Calculated properties

r2SCAN+rVV10 predicts that CdAl<sub>2</sub>Te<sub>2</sub>Se<sub>2</sub> (P1, No. 1) has a first-neighbor distance r(Al–Se) of 2.41 angstrom, a first-neighbor distance r(Al–Te) of 2.62 angstrom and a first-neighbor distance r(Cd–Se) of 2.67 angstrom.
r2SCAN meta-GGA predicts that CaScAs (I4/mmm, No. 139) has a first-neighbor distance r(Sc–As) of 2.91 angstrom and a first-neighbor distance r(Ca–As) of 3.05 angstrom.
r2SCAN+rVV10 predicts that Tl<sub>2</sub>NbOCl<sub>5</sub> (I4mm, No. 107) has a first-neighbor distance r(Nb–O) of 1.72 angstrom, a first-neighbor distance r(Nb–Cl) of 2.41 angstrom and a first-neighbor distance r(Tl–Cl) of 3.39 angstrom.
r2SCAN meta-GGA predicts that PtAu6Zn (I4/mmm) has a nearest-neighbour spacing d(Au–Au) of 2.83 angstrom, a first-neighbor distance r(Au–Zn) of 2.83 angstrom and a first-neighbor distance r(Pt–Au) of 2.83 angstrom.
r2SCAN meta-GGA predicts that MnSc<sub>2</sub>S<sub>4</sub> (C2/m, No. 12) has a first-neighbor distance r(Sc–S) of 2.52 angstrom and a first-neighbor distance r(Mn–S) of 2.53 angstrom.
r2SCAN meta-GGA predicts that Sc<sub>4</sub>Ni<sub>2</sub>Al (P6<sub>3</sub>/mmc, No. 194) has a first-neighbor distance r(Sc–Ni) of 2.48 angstrom and a first-neighbor distance r(Sc–Al) of 2.70 angstrom.
r2SCAN meta-GGA gives Ti<sub>6</sub>Sn<sub>2</sub>C (P-3m1, No. 164) a first-neighbor distance r(Ti–C) of 2.10 angstrom and a first-neighbor distance r(Ti–Sn) of 2.96 angstrom.
r2SCAN+rVV10 gives Ba<sub>2</sub>CaCl<sub>6</sub> (Immm, No. 71) a first-neighbor distance r(Ca–Cl) of 2.90 angstrom and a first-neighbor distance r(Ba–Cl) of 3.11 angstrom.
r2SCAN meta-GGA gives ThNiCd (Cmcm) a nearest-neighbour spacing d(Ni–Ni) of 2.65 angstrom, a first-neighbor distance r(Ni–Cd) of 2.75 angstrom and a first-neighbor distance r(Th–Ni) of 2.87 angstrom.
r2SCAN+rVV10 predicts that Cs<sub>2</sub>Li<sub>2</sub>PbBr<sub>6</sub> (C2/m, No. 12) has a first-neighbor distance r(Li–Br) of 2.38 angstrom, a first-neighbor distance r(Pb–Br) of 3.00 angstrom and a first-neighbor distance r(Cs–Br) of 3.61 angstrom.
r2SCAN meta-GGA gives ZnInAl (P21/m) a first-neighbor distance r(Zn–Al) of 2.52 angstrom and a first-neighbor distance r(Zn–In) of 2.91 angstrom.
r2SCAN+rVV10 gives Ag2Cl9Rb3Rh (P-3m1, No. 164) a first-neighbor distance r(Rh–Cl) of 2.36 angstrom, a first-neighbor distance r(Ag–Cl) of 2.52 angstrom and a first-neighbor distance r(Rb–Cl) of 3.52 angstrom.
r2SCAN meta-GGA gives Sc<sub>4</sub>Pd<sub>2</sub>InGa (R-3m, No. 166) a first-neighbor distance r(Sc–Ga) of 2.82 angstrom, a first-neighbor distance r(Sc–Pd) of 2.85 angstrom and a first-neighbor distance r(Sc–In) of 2.96 angstrom.
r2SCAN+U gives BiCu<sub>3</sub>Co<sub>4</sub>O<sub>12</sub> (Im-3, No. 204) a first-neighbor distance r(Cu–O) of 1.85 angstrom, a first-neighbor distance r(Co–O) of 1.91 angstrom and a first-neighbor distance r(Bi–O) of 2.54 angstrom.
r2SCAN meta-GGA gives PbPd<sub>2</sub>O<sub>4</sub> (I4<sub>1</sub>/a, No. 88) a first-neighbor distance r(Pd–O) of 2.00 angstrom and a first-neighbor distance r(Pb–O) of 2.34 angstrom.
r2SCAN meta-GGA predicts that orthorhombic antiperovskite Ca<sub>3</sub>GeO (Pnma, No. 62) has a first-neighbor distance r(Ca–O) of 2.37 angstrom and a first-neighbor distance r(Ca–Ge) of 3.09 angstrom.
r2SCAN+U predicts that Ra<sub>2</sub>VSi<sub>2</sub>O<sub>8</sub> (P4bm, No. 100) has a first-neighbor distance r(Si–O) of 1.59 angstrom, a first-neighbor distance r(V–O) of 1.63 angstrom and a first-neighbor distance r(Ra–O) of 2.70 angstrom.
r2SCAN meta-GGA predicts that BaNiCuP<sub>2</sub> (I-4m2, No. 119) has a first-neighbor distance r(Cu–P) of 2.28 angstrom, a first-neighbor distance r(Ni–P) of 2.28 angstrom and a first-neighbor distance r(Ba–P) of 3.37 angstrom.
r2SCAN+U gives Eu<sub>3</sub>Ti<sub>2</sub>O<sub>5</sub> (Immm, No. 71) a first-neighbor distance r(Ti–O) of 1.97 angstrom and a first-neighbor distance r(Eu–O) of 2.45 angstrom.
r2SCAN+rVV10 predicts that RbTlClF (P3m1, No. 156) has a first-neighbor distance r(Rb–F) of 2.77 angstrom, a first-neighbor distance r(Tl–F) of 2.86 angstrom and a first-neighbor distance r(Tl–Cl) of 3.10 angstrom.
r2SCAN meta-GGA gives HfZr<sub>2</sub>Mn<sub>8</sub>Al (P3m1, No. 156) a nearest-neighbour spacing d(Mn–Mn) of 2.50 angstrom, a first-neighbor distance r(Mn–Al) of 2.87 angstrom, a first-neighbor distance r(Hf–Mn) of 2.91 angstrom and a first-neighbor distance r(Zr–Mn) of 2.94 angstrom.
r2SCAN meta-GGA predicts that Y3Ru2Au (P4/mmm) has a first-neighbor distance r(Y–Ru) of 2.91 angstrom and a first-neighbor distance r(Y–Au) of 3.10 angstrom.
r2SCAN meta-GGA gives Sc<sub>2</sub>CoIr (P4/mmm, No. 123) a first-neighbor distance r(Sc–Co) of 2.73 angstrom and a first-neighbor distance r(Sc–Ir) of 2.77 angstrom.
r2SCAN+U+rVV10 predicts that KMnSbI<sub>6</sub> (P312, No. 149) has a first-neighbor distance r(Mn–I) of 2.92 angstrom, a first-neighbor distance r(Sb–I) of 3.03 angstrom and a first-neighbor distance r(K–I) of 3.44 angstrom.